Calculated properties

With r2SCAN+rVV10, we obtain for C$_{26}$H$_{36}$N$_2$O$_2$ (P-1) a bulk over shear modulus of 1.81, a longitudinal sound speed of 4.10 km/s, a transverse sound speed of 2.31 km/s, a mean sound speed of 2.57 km/s, a Debye temperature of 387 K and a minimum lattice thermal conductivity of 1.2 W/(m K).
With r2SCAN meta-GGA, we obtain for TaVC (P3m1) (remark: metallic, and in good metals electrons carry most of the heat) a bulk over shear modulus of 1.99, a longitudinal sound speed of 6.18 km/s, a transverse sound speed of 3.39 km/s, a mean sound speed of 3.78 km/s, a Debye temperature of 487 K and a minimum lattice thermal conductivity of 1.4 W/(m K).
With r2SCAN meta-GGA, we obtain for the Mg-Pd-Au compound Mg$_2$Pd$_5$Au$_5$ (C2/m) (remark: metallic, and in good metals electrons carry most of the heat) a bulk over shear modulus of 3.10, a longitudinal sound speed of 3.97 km/s, a transverse sound speed of 1.89 km/s, a mean sound speed of 2.12 km/s, a Debye temperature of 250 K and a minimum lattice thermal conductivity of 0.68 W/(m K).
With r2SCAN meta-GGA, we obtain for Ca2Ag3AuGa4 (P-4m2) (remark: metallic, and in good metals electrons carry most of the heat) a bulk over shear modulus of 3.63, a longitudinal sound speed of 3.67 km/s, a transverse sound speed of 1.65 km/s, a mean sound speed of 1.86 km/s, a Debye temperature of 202 K and a minimum lattice thermal conductivity of 0.52 W/(m K).
With r2SCAN meta-GGA, we obtain for zirconium selenide (ZrSe) (Pnma) (remark: metallic, and in good metals electrons carry most of the heat) a bulk over shear modulus of 1.80, a longitudinal sound speed of 5.33 km/s, a transverse sound speed of 3.01 km/s, a mean sound speed of 3.35 km/s, a Debye temperature of 364 K and a minimum lattice thermal conductivity of 0.84 W/(m K).
With r2SCAN meta-GGA, we obtain for Hf2RhAl3 (P63/mmc) (remark: metallic, and in good metals electrons carry most of the heat) a bulk over shear modulus of 1.57, a longitudinal sound speed of 5.55 km/s, a transverse sound speed of 3.25 km/s, a mean sound speed of 3.61 km/s, a Debye temperature of 421 K and a minimum lattice thermal conductivity of 1.0 W/(m K).
Calculations on GdScO2 (R-3m) with r2SCAN meta-GGA yield a bulk over shear modulus of 2.11, a longitudinal sound speed of 5.91 km/s, a transverse sound speed of 3.18 km/s, a mean sound speed of 3.55 km/s, a Debye temperature of 408 K and a minimum lattice thermal conductivity of 1.0 W/(m K).
With r2SCAN meta-GGA, we obtain for MnHf2S4 (C2/m) (remark: metallic, and in good metals electrons carry most of the heat) a bulk over shear modulus of 1.63, a longitudinal sound speed of 4.55 km/s, a transverse sound speed of 2.64 km/s, a mean sound speed of 2.93 km/s, a Debye temperature of 326 K and a minimum lattice thermal conductivity of 0.76 W/(m K).
With r2SCAN+U, we obtain for MnIn$_2$SbO$_8$ (Cmmm) a bulk over shear modulus of 2.41, a longitudinal sound speed of 6.70 km/s, a transverse sound speed of 3.46 km/s, a mean sound speed of 3.88 km/s, a Debye temperature of 507 K and a minimum lattice thermal conductivity of 1.5 W/(m K).
Calculations on MnPt5Zn4 (P4/mmm) with r2SCAN meta-GGA (remark: metallic, and in good metals electrons carry most of the heat) yield a bulk over shear modulus of 2.58, a longitudinal sound speed of 4.42 km/s, a transverse sound speed of 2.23 km/s, a mean sound speed of 2.50 km/s, a Debye temperature of 307 K and a minimum lattice thermal conductivity of 0.84 W/(m K).
Calculations on BaIr4In2Ge4 (I-42m) with r2SCAN meta-GGA yield a bulk over shear modulus of 1.68, a longitudinal sound speed of 4.80 km/s, a transverse sound speed of 2.76 km/s, a mean sound speed of 3.07 km/s, a Debye temperature of 339 K and a minimum lattice thermal conductivity of 0.79 W/(m K).
Calculations on calcium yttrium rhodium oxide (CaY$_2$RhO$_6$) (P2$_1$/c) with r2SCAN meta-GGA yield a bulk over shear modulus of 2.51, a longitudinal sound speed of 6.51 km/s, a transverse sound speed of 3.32 km/s, a mean sound speed of 3.72 km/s, a Debye temperature of 477 K and a minimum lattice thermal conductivity of 1.4 W/(m K).